According to RPBE ΔSCF on r2SCAN+rVV10 geometries, a surface Ti atom (bonded to 5 N, and to Si of the adsorbate; 0.1 Å below the adsorbate-free surface's top heavy atom) beside intact adsorbed SiI4 on pristine TiN(100) (θ = 0.86 nm⁻²) (remark: its lab check passed, but had no case like this; partly dissociated, with a bond stretched by over 18%; at best metastable, as a reacted form is lower) has a XPS chemical shift of Ti 2p3/2 from the substrate component of -0.12 eV.
According to HSE06 on r2SCAN geometries, heavily doped Si (Fd-3m) with Ti substituting for 0.781% of the host atoms (3.9×10²⁰ cm⁻³) (regularly spaced neutral dopants, constrained to the pristine r2SCAN cell, no SO coupling) (remark: not checked against measurements) has a free carriers per dopant in the host bands of 0.00, a calculated undoped host band gap of 1.143 eV and a calculated doped-supercell band gap (filled to empty bands, sampled k-points) of 1.155 eV.
At the HSE06 level, the tin–germanium complex (Sn$_{\mathrm{Si}}$–Ge$_{\mathrm{Si}}$) in α-quartz silica in P3$_{2}$21 (charge -1, spin 1/2, about C1 symmetry, nucleus: O with 1 Si at 1.58 Å and 1 Sn at 1.98 Å, 1.98 Å from the atom with the most spin) (remark: a lower, rearranged state exists) shows an integrated p spin density inside the atomic PAW sphere of 0.012 electrons.
According to r2SCAN+rVV10, the etch step *TiBr2 + *Br → TiBr3(g) (the Ti is an adatom, and takes Br from the terrace) on (0001) surface of titanium carrying 3.4 Br per nm² on the terrace (lateral cell area of 1.19 nm²) (remark: not checked against measurements; r2SCAN+rVV10's magnetism here may be an artefact) has an E$_{rxn}$ to the adsorbed product state of 0.11 eV.
According to RPBE on r2SCAN geometries, an Hf atom inserted into amorphous NbN (initially placed in the largest voids and relaxed, averaged over sites) (remark: not checked against measurements; a learned potential made the glass) has an E$_{sol}$ (ref. bulk Hf) of -1.28 eV.
At the r2SCAN ΔSCF level, a Ga atom (neighbours O at 1.83, 1.85 and 1.87 Å; H at 1.61 Å; nearest metal Zn at 2.97 Å; 1.61 Å from the defect) at an O vacancy holding one H (charge -1; as H on metal; the missing O was bonded to 1 In, 1 Ga and 2 Zn; nearest metals Ga at 1.9 Å, Zn at 2.1 Å, In at 2.4 Å, Zn at 2.6 Å and In at 3.3 Å) in amorphous In-Ga-Zn-O (In:Ga:Zn = 1:1:4) (remark: not checked against measurements; a learned potential made the glass; it may ionize in a larger cell; metals trap two of the electrons, and in HSE06 such forms are almost never as stable as charge +1; without the cell's charged background, about 0.2 eV higher per unit of positive charge) shows a Ga 2p binding energy relative to the average for gallium in the defect-free film of 0.20 eV.
At the LAK on r2SCAN geometries level, Sb-doped CdTe (F-43m, 4.5×10²⁰ cm⁻³, 3.12% of Te sites substituted) (periodically repeated neutral impurity, at the pure host's r2SCAN+rVV10 lattice constants, SOC not included) (remark: the same calculation in HSE06 missed its lab check) shows a blue shift of the absorption edge of 0.118 eV.
At the r2SCAN ΔSCF on HSE06 geometries level, an N atom (bonded to 1 H at 1.02 Å and 2 Si at 1.75 Å; 4.6 Å from the defect's centre; 4.6 Å into the amorphous Si2N2O from the other interface) at an O vacancy (charge 0; 2.8 Å into the amorphous Si2N2O from the interface) in a stack of Si$_{2}$N$_{2}$O layer on the (001) surface of silicon (remark: atoms' shifts narrowly missed their lab check; one small model of the interface) shows a ΔE$_{B}$(N 1s) referenced to the average line position inside the a-Si$_{2}$N$_{2}$O layer without the defect of 0.61 eV.
At the rev-vdW-DF2 level, adsorbed H atom on the Si-terminated (011) surface of IrSi (cell axes b < a < c) carrying 8.9 preadsorbed Cl per nm² (simulation cell of 1.57 nm² in the surface plane) shows a shortest adsorbate-to-substrate H–Ir bond distance of 1.60 Å.
According to RPBE on rescaled rev-vdW-DF2 geometries, O diffusing outward at the Rh(111) surface (oxygen overlayer of 14.2 atoms/nm² (8 per cell), most loosely bound atom migrating from its most stable interstitial site in the top 2.15 Å to its most stable adsorption site, others left adsorbed) (remark: not checked against measurements; the saddle leads to a state with a displaced host atom) has an overall energy barrier without zero-point correction of 1.13 eV.
According to HSE06 on r2SCAN geometries, an O atom (bonded to 1 In, 1 Ga and 2 Zn; 2.76 Å from the defect) at an O vacancy with one H 2.4 Å away (charge -1; as H on metal; the missing O was bonded to 1 In, 1 Ga and 2 Zn; the metals nearest to the vacant site are Zn at 1.5 Å, Zn at 1.6 Å, In at 2.0 Å, Ga at 3.0 Å and Ga at 3.6 Å) in amorphous In-Ga-Zn-O (In:Ga:Zn = 1:1:2) (remark: such values missed their lab check; a learned potential made the glass; it may ionize in a larger cell; metals trap two of the electrons, and in HSE06 such forms are almost never as stable as charge +1; includes a lasting rearrangement of the glass) has a C_Q (e²qQ/h) of ¹⁷O of 3.43 MHz.
According to PBEsol on HSE06 geometries, the oxygen–aluminum complex (O$_{\mathrm{N}}$–Al$_{\mathrm{B}}$) in hexagonal boron nitride (at the measured lattice, charge 0, spin 1/2, about Cs symmetry, nucleus: N with 3 B at 1.44 to 1.47 Å, 1.47 Å from the atom with the most spin, mean of 2 alike) has an isotropic hyperfine parameter A$_{iso}$ of ¹⁴N of 9.13 MHz, a nitrogen-14 anisotropic hyperfine parameter (A∥ − a)/2 of 2.62 MHz, a ¹⁴N quadrupole coupling constant e²qQ/h of -0.47 MHz and a local spin population from Voronoi analysis of 0.055 electrons.
According to r2SCAN+rVV10 on rev-vdW-DF2 geometries, an ordered monolayer of the alkyne C14H26 (Si-H* + R-C≡CH → Si-CH=CHR*, R = dodecyl) on Si(110), with one H on each top Si atom (3.19 molecules per nm², 2 per cell) (remark: this kind of calculation missed its lab check; such changes were mostly too negative) has a change in work function after coating, taken as the vacuum-level step with band bending neglected of -0.78 eV.
At the RPBE level, a single Sb adatom at a B step (with a triangular microfacet) of Hf(0001) (remark: not checked against measurements) shows an adsorption energy at the step foot, relative to the free atom (negative = bound) of -4.522 eV.
According to GGA-PBEsol, Mg at the coincidence interface of W(001) with TiN(001) (one solute atom per 0.80 nm², matched at 8:9 surface cells, rotated by 45°, TiN strained by -0.2% and -0.2%) (remark: not checked against measurements; an idealized interface, with no sites tried inside the TiN) has an impurity segregation energy from substitutional solution in bulk tungsten, energetically most favourable site (negative if bound) of -1.27 eV.
At the DD-r2SCAN level, the vacancy–beryllium complex (v$_{\mathrm{Ga}}$–Be$_{\mathrm{Ga}}$) in wurtzite gallium nitride (net magnetization 1 μB (q = +1), 0 μB (q = 0), metastable geometry for q = 0) (remark: the same atoms are lower as another defect; such values missed their lab check) shows a FWHM at 0 K of the luminescence from electron capture by a centre of charge +1 of 0.45 eV and a FWHM at 0 K of the luminescence from hole capture by a centre of charge 0 of 0.44 eV.